HISS gives the Cl_O defect in melt-quenched amorphous InGaZnO$_{4}$ (quench rate: 270 K/ps) (at an O site originally bonded to Zn at 1.87 Å, Zn at 1.98 Å, In at 2.08 Å, In at 2.22 Å, Fermi level at the conduction band minimum, against ½Cl2 and ½O2) (remark: a learned potential made the glass; not checked against measurements; one site in one model; includes a lasting rearrangement of the glass) a formation energy (charge +1) of 1.58 eV.
HISS + one-dimensional multiphonon theory with HSE06 coupling predicts that the Re$_{Al}$ defect in wurtzite AlN (P6$_{3}$mc) (net spin 1 μB at charge -1 and 0 μB at charge -2, in a metastable form at charge -1) (remark: a lower electronic state was found; such values missed their lab check badly, and real capture can be far faster) has a direct multiphonon capture cross-section at 300 K (electron capture at charge -1) of 5.1e-17 cm².
PBEsol + non-self-consistent spin-orbit coupling on rescaled r²SCAN geometries predicts that a free-standing 1.12 nm thick (10-10) film of MoP (P-6m2) (8 atomic layers, unlike faces with the top one P-terminated, with 9.7 O atoms/nm² adsorbed in an ordered layer on the top face, 300 K, current along [0001]) (remark: not checked against measurements) has a ballistic conductance per width of 7.10 G₀/nm, a ballistic conductance per cross-sectional area of 0.494 ×10¹⁵ S/m², a ratio to the bulk's ballistic conductance per area of 0.653, a ratio to the bulk's conductivity (at the same constant relaxation time) of 0.350 and a ratio to the clean film's ballistic conductance (along the same crystal direction) of 0.829.
ωB97M-V//r²SCAN+rVV10 gives the reaction Y* + F* + HNMe2(g) → Y(NMe2)* + HF(g) at a top Y atom (originally bonded to 3 O and 3 F) on F-covered bixbyite Y$_{2}$O$_{3}$(111) with 3.1 F atoms per nm² (1.94 nm² cell) (remark: not checked against measurements) a reaction energy of the ligand's uptake of 1.99 eV.
rev-vdW-DF2 gives an ordered monolayer of the alkyne C8H6 (R-C≡CH → RCC* + ½ H2, R = phenyl) on bare Ni(111) surface (3.85 molecules per nm², 2 per cell) (remark: this kind of calculation missed its lab check; such tilts were far too large) a mean tilt of the tails from the surface normal of 24.5 degrees.
r²SCAN molecular dynamics predicts that the recoil ejection of Al from the surface of pristine Al(110) after an uptake of 8.9 O atoms nm⁻² (kick along the outward normal to the Al atom, which has 2 Al-Al and 4 Al-O bonds to the surface and lies 0.49 Å below the highest atom, 0.90 nm² cell at 0 K, one trajectory after a recoil of 15.51 eV) has a magnetic moment within the Al's atomic spheres (at 46.45 fs) of 0.00 μB, a magnetic moment within the Al's atomic spheres (at 55.45 fs) of 0.00 μB, a magnetic moment within the Al's atomic spheres (at 67.5 fs) of 0.06 μB, a magnetic moment within the Al's atomic spheres (at 80.78 fs) of 0.08 μB and a magnetic moment within the Al's atomic spheres (at 92.54 fs) of 0.09 μB.
r²SCAN+rVV10 gives the band of the Si-O stretch of O bonded to Hf and Si (mixed with the Hf-O stretch of O bonded to Hf and Si; one mode per cell) at the reacting site after the step O-HfCl3* + O → O-HfOCl2* + Cl (earlier: HfCl4 binds at O-H and loses Cl as HCl) on α-cristobalite SiO$_{2}$(101) with a single-silanol density of 4.9 nm⁻² (1.6 nm² cell) (remark: the product may have lower forms) a mean length of the stretching bonds of 1.622 Å, a Cartesian force constant between the bond's two atoms (along the bond) of 23.9 eV/Å² and a share of the named motion in the band of 47 %.
ωB97M-V/SMD//B3LYP-D4 gives the second transition state in the aqueous oxidation of the Si-Si bond of SiF3-Si(GeH3)3 (a cluster model of SiGe) by peracetic acid (3 further explicit waters, etchant at 1 mol/L, multistep oxidation; at this point: Si-O forms, Si-Si breaks, O-O breaks and H transfer) a Si-Si Wiberg bond order (bond to the leaving group) of 0.69, an intrinsic atomic orbital charge on the central Si of 1.75 e and an intrinsic atomic orbital charge on the leaving Si of -0.08 e.
r²SCAN with HSE06 band edges gives the Be$_{Ta}$ defect in B-Ta$_{2}$O$_{5}$ (in the growth that favours it most, with chemical potentials relative to the elements of -4.85 eV for Be and -8.07 eV for Ta) (remark: not checked against measurements) a formation energy with Fermi level at valence band top (charge +2) of 2.08 eV.
r²SCAN+rVV10//rev-vdW-DF2 gives the reaction CN* → C* + N* on Al/Cu-terminated η2-CuAl(001) (axes b < c < a) (remark: not checked against measurements) a reaction energy (each species adsorbed separately) of 0.98 eV.
r²SCAN on r²SCAN+rVV10 geometries predicts that a Ti atom (in I3Ti; bonded to 3 I, and to 4 Mo of the surface) of reacted TiI4 (split into I3Ti (on Mo) and I (on Mo)) on clean Mo(110) surface (coverage 0.89 per nm²) (remark: other products may be lower) has a Bader charge of Ti (ground state) of 1.05 e, a Bader charge of Ti (with the core hole, counting its charge) of 0.69 e and an adsorbate's gain of Bader electrons with the core hole (which overstates the charge transfer) of 1.27.
RPBE ΔSCF on r²SCAN+rVV10 geometries gives a C atom (in C16H40N4Ta, which has no bond to the surface; bonded to N and 3 C) of reacted Ta(NtBu)(NEt2)3 (turned into C16H40N4Ta (with H from the slab, with no bond to the surface)) on Ru(0001) with one fcc-bound H atom per top-layer Ru atom (coverage 0.63 per nm²) (remark: its lab check passed, but had no case like this; other products may be lower; the hole is probably overscreened in this small cell; a charge-transfer final state, so the main line may lie higher) a core-level C 1s binding energy (from the Fermi level, calibrated to one measured line) of 287.52 eV.
rev-vdW-DF2 predicts that the band of the bend of GeH bonded to three Ge (one mode per cell) at the reacting site after the step SiH2Cl2(g) → SiHCl2* + H* (at the two atoms of one dimer (bare Ge and bare Ge)) on bare germanium (001) surface with a 2×1 reconstruction (2.6 nm² cell) (remark: the product may have lower forms) has a harmonic wavenumber of 514 cm-1.
r2SCAN gives wurtzite-phase CdSe (P6_3mc) with an Cl concentration of 4.9×10²⁰ cm⁻³ (2.78% of the Se sites) (periodic array of neutral dopants, at the undoped r2SCAN+rVV10 lattice, no spin-orbit coupling) (remark: not checked against measurements) a dopant scattering potential for electrons (rms matrix element times cell volume, between states 0.45 Å⁻¹ apart and 0.98 eV from the band edge) of 50 eV Å³.
B3LYP-D4/C-PCM gives the fifth transition state in the aqueous cleavage of the Si-Ge bond of SiF3-Ge(SiH3)3 (a cluster model of SiGe) by OH⁻ (3 further explicit waters, etchant at 1 mol/L, associative path; at this point: H transfer) a Si-Ge distance (bond to the leaving group) of 4.816 Å and a magnitude of the imaginary frequency of 1200 cm-1.
HSE06 gives V_Si near the pseudomorphic Ge/Si(001) interface (2.1 Å into the Si from interface 1, at a site bonded to 4 Si) (remark: one site in one model) a net spin moment (charge state 0) of 0.00 μB and a shortest distance across the vacancy, Si-Si (charge state 0) of 2.89 Å.
HSE06 predicts that the Bi$_{Te}$ defect in α-TeO$_{2}$ (P4$_{1}$2$_{1}$2) (with the pure elements as reservoirs) (remark: not checked against measurements) has a formation energy with Fermi level in mid gap of -0.70 eV, a most stable charge with Fermi level in mid gap of -1 e and a formation energy with Fermi level at valence band top (charge -1) of 1.39 eV.
r2SCAN predicts that vacancy-mediated migration of lanthanum in Ti$_{3}$SiC$_{2}$ (P6$_{3}$/mmc) (on Si's site, paired with a vacancy of Si) has a Bader charge of La (at the transition state) of 0.24 e, a magnetic moment of La (at the transition state) of 0 μB, a relaxation volume (at the transition state) of 16.7 Å³, a shortest La-Ti distance (at the transition state) of 2.50 Å and a shortest La-Si distance (at the transition state) of 3.08 Å.
r²SCAN with a full core hole gives an O atom (neighbours Zn at 1.93 Å (which has 4 O), In at 2.10 Å (5 O), In at 2.18 Å (6 O), In at 2.22 Å (6 O)) in amorphous In-Ga-Zn oxide (In:Ga:Zn = 3:1:1) (defect-free, quenched sample 5, 1 eV broadening, energy scale calibrated to ZnO's measured peak) (remark: such values missed their lab check; a learned potential made the glass) an onset of the O K-edge absorption (where the cross-section reaches 0.25 Mb) of 532.06 eV, a centroid of the O K-edge absorption (over 528 to 548 eV) of 538.40 eV, a peak energy of the O K-edge absorption (1st of 3 peaks) of 534.0 eV, a peak energy of the O K-edge absorption (2nd of 3 peaks) of 536.6 eV and a peak energy of the O K-edge absorption (3rd of 3 peaks) of 538.1 eV.
DD-r²SCAN predicts that the Mg$_{In}$–Mg$_{In}$ complex in bixbyite In$_{2}$O$_{3}$ (Ia$\bar{3}$) (in its lowest form at each charge) (remark: the pair may not be bound; not checked against measurements) has a lowest principal value of the elastic dipole (positive if it expands the crystal) (charge -2, Fermi level at the valence band top) of -8.0 eV, a middle principal value of the elastic dipole (positive if it expands the crystal) (charge -2, Fermi level at the valence band top) of -7.0 eV and a highest principal value of the elastic dipole (positive if it expands the crystal) (charge -2, Fermi level at the valence band top) of -6.6 eV.
harmonic transition-state theory on rev-vdW-DF2 predicts that the reaction Al(dmap)I* → Al(dmap)* + I* on Al/Cu-terminated θ-CuAl2(101) (dmap: 1-dimethylamino-2-propoxide) (remark: this method missed its lab check on barriers) has a log10 of the forward rate constant in s⁻¹ (200 °C) of 9.9, a log10 of the forward rate constant in s⁻¹ (300 °C) of 10.4, a log10 of the forward rate constant in s⁻¹ (400 °C) of 10.7 and a log10 of the backward rate constant in s⁻¹ (300 °C, per site at unit coverages) of 9.9.
DD-PBE0 predicts that oxygen vacancy (V_O) in amorphous gallium tin oxide with Ga:Sn = 1:1 (mean over sites, Fermi level at the conduction band minimum, against ½O2) (remark: a learned potential made the glass; not checked against measurements; some of its traps are shallow in r2SCAN, and may ionise in a larger cell; at some sites another trap is over 1 eV lower) has a formation energy (charge 0) of 3.24 eV.
DD-r²SCAN gives the Y$_{Al}$–V$_{O}$ complex in alpha-Al$_{2}$O$_{3}$ (in its lowest form at each charge) (remark: not checked against measurements) a lowest principal value of the elastic dipole (positive if it expands the crystal) (charge +2, Fermi level at the valence band top) of 9.8 eV, a middle principal value of the elastic dipole (positive if it expands the crystal) (charge +2, Fermi level at the valence band top) of 14.1 eV and a highest principal value of the elastic dipole (positive if it expands the crystal) (charge +2, Fermi level at the valence band top) of 36.7 eV.
r²SCAN+rVV10//rev-vdW-DF2 gives the elementary step SiH$_{2}$I$_{2}$(ads) → SiHI$_{2}$(ads) + H(ads) on CsCl-structured RuSi(110) terminated by both Ru and Si, at PF$_{3}$ precoverage of 3.1 nm⁻² (0.97 nm² cell) (remark: the same calculation in rev-vdW-DF2 missed its lab check on clean surfaces' barriers; it may split as it lands) an activation barrier from the adsorbed reactant of 0.09 eV.